crystal & space group & functional & magnetization M [μ_B/atom] \\
\hline
Li$_2$CuZn$_3$ & P$\bar{3}$m1 & r²SCAN & 0.0 \\
K$_2$MgPd$_2$ & P4/nmm & r²SCAN & 0.0 \\
KAs$_4$O$_6$I & P6/mmm & r2SCAN+rVV10 & 0.0 \\
KBa$_4$B$_3$P$_6$ & Im$\bar{3}$m & r²SCAN & 0.0 \\